DFT results

Calculations on a (11-20)-oriented surface of V₂CO in R-3m (4.4 Å film) with DFT (PBEsol) yield an average nearest-neighbor distance of 1.971 Å, a film thickness (nucleus to nucleus) of 3.059 Å and a separation of the closest pair of atoms of 1.939 Å.

Calculations on a (100)-oriented surface of ordered Ti₀.₅Zr₀.₅O₂ in P-42₁m (9.5 Å film) with DFT (PBE) yield an average nearest-neighbor distance of 1.904 Å, a film thickness (nucleus to nucleus) of 9.243 Å and a separation of the closest pair of atoms of 1.823 Å.

Calculations on a (311)-oriented surface of face-centered cubic Rh (17.1 Å film) with DFT (PBEsol) yield an average nearest-neighbor distance of 2.635 Å, a film thickness (nucleus to nucleus) of 15.72 Å and a separation of the closest pair of atoms of 2.588 Å.

Calculations on a (001)-oriented surface of Sc₅N₄P in I4/m (4.8 Å film) with DFT (PBE) yield an average nearest-neighbor distance of 2.162 Å, a film thickness (nucleus to nucleus) of 3.732 Å and a separation of the closest pair of atoms of 2.098 Å.